Calculated properties

r2SCAN run on Nb5Bi2Na7O21 (R3, No. 146) finished: shear elastic modulus = 68 GPa, tensile modulus = 172 GPa
r2SCAN run on K2BiNbO6 (Fm-3m) finished: atomic volume = 13.5 Å^3/atom
r2SCAN run on Li5Au6Al (P2/m), (12-2) surface finished: work function Φ = 3.91 eV
r2SCAN run on RhY4Se3 (I-43m, No. 217) finished: atomic volume = 24.3 Å^3/atom